Computed values

CsSnI3 [P4/mbm]
functional: r2SCAN+rVV10
modulus of rigidity (G): 8 GPa
Young's modulus E: 22 GPa

NaTlPbO2 [C2/m, No. 12]
functional: the learned potential PET-MAD, at its own relaxed structure and not DFT's
volume from machine-learning force field relaxation without DFT refinement: 19.77 Å³/atom
formation energy of the structure optimised solely with a machine-learnt potential: -1.188 eV per atom
E_hull (ML potential only, no DFT relaxation): -6 meV atom⁻¹

Ba2GdAlO5 [P2_1/m, No. 11]
functional: DFT-r2SCAN
highest magnetic moment on any atom: 6.81 μ_B
μ0M: 0.00 T
magnetic energy difference ΔE = E_other − EFM (lowest-energy other order): -1 meV per magnetic atom

MnWO3F3 [P1, No. 1]
functional: r2SCAN+U
B0: 31 GPa

Li7AsTe2 [P6_3/mmc, No. 194]
functional: r2SCAN+rVV10
net spin moment: 0.00 μ_B/atom

Fe8Co3Pd5 [Pm-3m, No. 221]
functional: DFT-r2SCAN
enthalpy of formation: -0.01 eV per atom

Rb2MnCl5 [P4/mmm, No. 123]
functional: r2SCAN+U+rVV10
enthalpy of formation: -1.81 eV per atom

VMnCoAl [P4_2/mmc, No. 131]
functional: DFT-r2SCAN
remark: the magnetic order is undecided
net spin moment: 0.10 μ_B/atom